DFT results

Calculations on the reaction O-H* + SnMe4 → O-SnMe3* + CH4 (first ligand exchange) on α-cristobalite SiO2(101) with 4.9 single silanols per nm² (1.63 nm² cell) with transition-state theory on r2SCAN+rVV10 (remark: this method missed its lab check on barriers) yield a log10 surface reaction rate constant (s⁻¹, from the adsorbed state, 100 °C) of -1.9, a log10 surface reaction rate constant (s⁻¹, from the adsorbed state, 200 °C) of 0.9, a log10 surface reaction rate constant (s⁻¹, from the adsorbed state, 300 °C) of 2.8 and a log10 surface reaction rate constant (s⁻¹, from the adsorbed state, 400 °C) of 4.1.